First-principles data

Task: estimate the DFT-PBEsol result for wurtzite MgTe (ε_[11-20] = -3%, uniaxial).
Answer: total energy per atom referenced to zero strain 3.162 meV per atom and uniaxial stress (tension positive) -1.026 GPa

Task: estimate the PET-OMAD-S+D3(BJ) (machine-learned potential) result for ordered In<sub>0.2</sub>Ga<sub>0.8</sub>P<sub>0.2</sub>As<sub>0.8</sub> in R3m, No. 160 (+1.5% biaxial strain in (0001), no Poisson relaxation).
Answer: total energy per atom referenced to zero strain 4.903 meV per atom and average in-plane normal stress (+ tensile, − compressive) 2.268 GPa

Q: What does PET-OMat-S (machine-learned potential) give for Sc<sub>2</sub>InN<sub>3</sub> in P-3m1, No. 164 (ε_[0001] = +0.5%, uniaxial)?
A: The total energy per atom referenced to zero strain is 0.280 meV per atom and the uniaxial stress (tension positive) is 1.532 GPa.

Task: estimate the MACE-MPA-0 (machine-learned potential) result for CdTe (uniaxially strained by +1.6% along [110], zero transverse strain).
Answer: total energy per atom referenced to zero strain 1.529 meV per atom and uniaxial stress (tension positive) 0.824 GPa